DFT results

[r²SCAN+SOC] rhombohedral Y2ScInN4 (space group R-3m): theoretical bandgap = 1.2 eV